First-principles data

vacancy-compensated Ca-doped Pca2₁ Hf0.5Zr0.5O2, Ca on 3.12% of cation sites and vacancies on 1.56% of O sites, (111) film at +2% biaxial strain, one quasi-random Zr16Hf15CaO63 cell, uniform polarization reversal with the polar and spacer layers swapping roles | DFT (LDA) (remark: not checked against measurements) | E_reversed − E_initial (dopants fixed in place): 12.5 meV per formula unit | ½ΔP on switching, c-axis component: 47.8 μC cm⁻²